Formula, Space group, System, Theory, Remark, Result
gaseous SeH(NH2), -, name: amidohydridoselenium, binary-encounter-Bethe (BEB) theory on Hartree-Fock orbitals with an ωB97M-V threshold, not checked against measurements, peak total electron-impact ionisation cross-section 7.10 Å²; electron energy at the ionization cross section maximum 66 eV
monoclinic hafnium(IV) oxide, -, "hydrogen-on-oxygen substitution (HO), O site with CN = 3, q = +1, defect conc. 1E20/cm3, excl. free-carrier scattering", PBEsol (partly with r2SCAN force constants) + T-matrix and Boltzmann transport, the same calculation in r2SCAN missed its lab check on dopants that give free carriers; the host's anharmonic force constants fit less well than usual, mode-averaged phonon scattering rate at 1.5 THz due solely to defect-induced mass disorder 0.0086 ns⁻¹; mode-averaged phonon scattering rate at 2 THz due solely to defect-induced mass disorder 0.025 ns⁻¹; mode-averaged phonon scattering rate at 3 THz due solely to defect-induced mass disorder 0.12 ns⁻¹; mode-averaged phonon scattering rate at 4 THz due solely to defect-induced mass disorder 0.61 ns⁻¹; mode-averaged phonon scattering rate at 6 THz due solely to defect-induced mass disorder 7.4 ns⁻¹; mode-averaged phonon scattering rate at 8 THz due solely to defect-induced mass disorder 31 ns⁻¹
monoclinic (P21/c) Hf0.5Zr0.5O2 with Ti on 12.5% of the cation sites, -, "stress-free, one quasi-random Hf14Zr14Ti4O64 cell", DFT-LDA, not checked against measurements, "energy difference from the polar Pca2_1 phase, E − E(Pca2_1) -51.2 meV per formula unit"
gaseous VI3, -, name: vanadium triiodide, r2SCAN-D4//ωB97X-D3(BJ), "the singlet is spin-contaminated, so the true gap is probably about twice this", E(singlet) − E(triplet) 0.42 eV
an antiparallel bilayer of SnSe2 sliding from AbC AcB to AbC BaC stacking, -, "at -2% biaxial strain, sites lettered from the bottom, anions in capitals", optB86b-vdW, not checked against measurements; sensitive to the choice of valence shells, "shear domain-wall energy per unit length in the FK model 0.775 eV/nm; tensile domain wall energy (Frenkel-Kontorova model) 1.287 eV/nm; domain wall (DW) width (tensile type, Frenkel-Kontorova estimate) 5.59 nm"
F⁻-induced Si–O bond scission in the SiO2 model cluster Si(OSiH3)F2-OSiH3 in water, -, "associative pathway, 3 additional explicit waters, etchant concentration 1 mol/L", ωB97M-V/C-PCM//B3LYP-D4, this method missed its lab check, "ΔG(TS4) vs. separated reactants (Si–O cleavage, 25 °C) 25.7 kJ mol⁻¹; relative free energy of the product complex (PC) at 25 °C, with the sum of the isolated reactants set to zero -0.8 kJ mol⁻¹"
MgO (magnesium monoxide), Fm-3m, "calcium-on-magnesium substitution (CaMg), neutral, defect concentration 1 × 10²⁰ cm⁻³", r2SCAN + T-matrix and Boltzmann transport, this method missed its lab check, mode-averaged phonon scattering rate at 2 THz due solely to defect-induced mass disorder 0.041 ns⁻¹; mode-averaged phonon scattering rate at 3 THz due solely to defect-induced mass disorder 0.25 ns⁻¹; mode-averaged phonon scattering rate at 4 THz due solely to defect-induced mass disorder 1.0 ns⁻¹; mode-averaged phonon scattering rate at 6 THz due solely to defect-induced mass disorder 14 ns⁻¹; mode-averaged phonon scattering rate at 8 THz due solely to defect-induced mass disorder 50 ns⁻¹; mode-averaged phonon scattering rate at 12 THz due solely to defect-induced mass disorder 12 ns⁻¹
amorphous indium gallium zinc oxide with an atomic ratio of In:Ga:Zn = 1:1:4, -, "Zn atom (neighbours O at 1.93, 1.95 and 2.00 Å; H at 1.76 Å; nearest metal Zn at 3.08 Å; 1.76 Å from the defect) at an O vacancy holding one H (charge +1; as H on metal; the missing O was bonded to 1 In and 3 Zn; nearest metals Zn at 1.9 Å, Zn at 1.9 Å, Zn at 1.9 Å, In at 2.4 Å and Zn at 3.4 Å)", LAK ΔSCF on r2SCAN geometries, "not checked against measurements; a learned potential made the glass; without the cell's charged background, about 0.2 eV higher per unit of positive charge", core-electron binding energy shift ΔCEBE of Zn 2p from the Zn mean in the defect-free film 0.36 eV
"dried amorphous SiO2, with strained, exposed Si and 1.4 free OH per nm²", -, "reaction PH2(tBu) → C4H10P* + H* (by P-H scission, with the H going to the surface's O, opening one of the surface's Si-O bonds; PH2(tBu) = (tert-butyl)phosphine), 1.45 nm² cell", optB88-vdW//r2SCAN+rVV10, r2SCAN+rVV10 missed its lab check on barriers; one patch of a glass that a learned potential made; the slab has a lower form, reaction barrier from the adsorbed state 0.90 eV; TS energy relative to separated reactants -0.45 eV
clean Ru(0001), -, "reaction Ru(tmm)(CO)3 → C7H5O3Ru* + H* (by C-H scission; Ru(tmm)(CO)3 = tricarbonyl(trimethylenemethane)ruthenium) at a full inhibitor layer of trimethylamine (bound by NMe3 → C3H8N* + ½ H2; 3.2 per nm²), less one molecule per cell,, lateral cell area: 1.57 nm²", r2SCAN+rVV10, other bonds change too, C–H distance of the forming or breaking bond in the activated complex 1.54 angstrom; H–Ru distance of the forming or breaking bond in the activated complex 1.67 angstrom; C–Ru distance of the forming or breaking bond in the activated complex 2.13 angstrom
Σ3 (11-1)/(-1-15)[1-10] ATGB of CsCl-type IrAl, -, -, DFT (PBEsol), not checked against measurements, work of separation 4.45 J/m^2
amorphous ternary oxide containing indium and gallium in a mole ratio of 1 to 1, -, "O atom (neighbours Ga at 2.10 Å (which has 4 O), In at 2.13 Å (6 O), In at 2.28 Å (5 O), In at 2.29 Å (7 O); 3.08 Å from the defect) at an O vacancy (charge +1; the missing O was bonded to 1 In and 2 Ga; nearest metals Ga at 1.7 Å, Ga at 1.7 Å, In at 2.6 Å, In at 3.6 Å and In at 3.9 Å)", LAK on r2SCAN geometries, a learned potential made the glass; this form is never the stable one in HSE06, Ns↑ − Ns↓ in the atom's PAW sphere 0.005 electrons; atomic p spin population (PAW sphere) 0.053 electrons
hydroxylated m-ZrO2(-111) surface (4.5 bridging OH/nm²), -, "tetrakis(dimethylamido)hafnium adsorbed on a full inhibitor layer of butanal (bound by butanal + H* → C4H9O*; 3.0 per nm²), less one molecule per cell,, lateral cell area: 1.33 nm²", HSE06-D3(BJ)//r2SCAN+rVV10, not checked against measurements, "molecular E_ads, negative for exothermic adsorption -2.22 eV"
sapphire (aluminum(III) oxide), -, "nitrogen-on-oxygen substitution (NO), charge 0, 1 unpaired e⁻, defect conc. 1E20/cm³", PBEsol (partly with r2SCAN force constants) + T-matrix and Boltzmann transport, the same calculation in r2SCAN missed its lab check; leaves out scattering by the defect's spin or reorientation, average phonon-defect scattering rate at 2 THz 0.053 ns⁻¹; average phonon-defect scattering rate at 3 THz 0.30 ns⁻¹; average phonon-defect scattering rate at 4 THz 1.1 ns⁻¹; average phonon-defect scattering rate at 6 THz 9.8 ns⁻¹; average phonon-defect scattering rate at 8 THz 29 ns⁻¹; average phonon-defect scattering rate at 12 THz 47 ns⁻¹
bare Ru(0001) versus amorphous SiO2 with 4.1 OH per nm², -, "initial uptake of tricarbonyl(trimethylenemethane)ruthenium after the inhibitor C6H6 (100 Pa; a full layer wherever it stays), precursor at 10 Pa", transition-state theory on r2SCAN+rVV10 (no better than guessing on published processes), "this method missed its lab check on sticking probabilities; first steps on ideal surfaces, not a film's selectivity; one patch of a glass that a learned potential made; the reference surface relaxed to a lower form; the slab has a lower form; this approach missed its lab check on selectivity; uptake on Ru(0001) is rough", "lg of the substrate-to-substrate uptake rate ratio, Ru(0001) divided by SiO2, T = 150 °C -8.0"
surface reaction MoO2Br2_ads → MoOBr2_ads + O_ads on Mo(110) with 7.1 × 10¹⁴ cm⁻² of preadsorbed NH, -, simulation cell of 1.12 nm² in the surface plane, harmonic transition-state theory on RPBE//rev-vdW-DF2, "the layer rearranges into a higher form than its reference, and a lower one may exist; the layer has a lower arrangement that the search missed; the search may have missed a lower arrangement of the layer; may be too fast, as any rise to the separated fragments isn't counted", "log10(k1/s⁻¹), forward step, T = 200 °C 7.1; log10(k1/s⁻¹), forward step, T = 300 °C 8.1; log10(k1/s⁻¹), forward step, T = 400 °C 8.8"
bare (001) surface of C54-TiSi2, -, "Si atom (in SiH3; bonded to 3 H, and to Si and Ti of the surface) of reacted Si2H6 (split into 2 × SiH3 (on Si and Ti)), 0.64 nm⁻² coverage", PBEsol ΔSCF on r2SCAN+rVV10 geometries, "its lab check passed, but had no case like this; the thin slab distorts; the surface is metastable, as it has a lower form; other products may be lower", binding energy Eb of the silicon 2p3/2 level with respect to the Fermi energy after calibration to one experimental line 100.07 eV; Si 2p3/2 CLS relative to the substrate component 0.91 eV
aqueous cleavage of the Si-O bond of Si(OH)2-O in the ring Si(OH)2O(SiH2O) (a cluster model of strained SiO2) by HF with H3O⁺, -, "microsolvated by 3 additional H2O, c(preassociated etchant) = 1 mol/L, associative path", r2SCAN-D4/SMD//B3LYP-D4, "this method missed its lab check; in ωB97M-V/SMD it lies below a neighboring minimum, so is no barrier from that side", "ΔG(TS2, Si–O cleavage + H transfer) vs. separated reactants at 25 °C -22.9 kJ mol⁻¹"
MoF5⁻ formation through loss of neutral OH in DEA to gaseous MoF5(OH), -, -, PBE0-D3(BJ)//ωB97X-D3(BJ), not checked against measurements, thermodynamic threshold energy at 0 K -0.44 eV
gas-phase dissociation TeH(SMe) → Te(SMe) + H, -, -, r2SCAN-D4//ωB97X-D3(BJ), not checked against measurements, dissociation energy at 0 K 2.43 eV
gas-phase negative ion formation via e⁻ + InCl3(OH2) → InCl2(OH2)⁻ + Cl, -, -, B2GP-PLYP-D3(BJ)//ωB97X-D3(BJ), not checked against measurements, thermodynamic threshold energy at 0 K 0.57 eV
F atom loss from gas-phase SiHFBrI⁻ to give SiHBrI⁻, -, -, ωB97M-V//ωB97X-D3(BJ), not checked against measurements, 0 K dissociation energy 4.59 eV
uncharged aqueous species [Ta(C6H6O7)(OH)3(H2O)], -, "octahedral, singlet, ligand bound by 1 alcohol O and 1 carboxyl O, protonated at carboxyl O ×2; ligand, in any protonation state: citrate", ωB97M-V/SMD//B3LYP-D4 with 12 explicit outer waters, -, total outer-water charge (IAO) 0.18 e
a-Ta2O5 (4.7 OH/nm²), -, "reaction O-H* + HfCp(OMe)3 → O-Hf(C5H5)(OMe)2* + MeOH (HfCp(OMe)3 = (cyclopentadienyl)trimethoxohafnium), A = 1.27 nm², P = 10 Pa", transition-state theory on r2SCAN+rVV10, this method missed its lab check on sticking probabilities; includes a rearrangement of the surface; one patch of a glass that a learned potential made; the slab has a lower form; with estimated vibrations, "activation energy for reaction out of the adsorbed state from the Arrhenius equation at 250 °C 0.58 eV; lg(A/s⁻¹) for the forward reaction of the adsorbed reactant, T = 250 °C 14.2; common logarithm of the forward reaction rate coefficient (per second, from the adsorbed state) at 250 °C 8.6"